First-principles data

* Ga4SbAs3 in P-43m, #215: PBEsol V/N 24.4 A^3/atom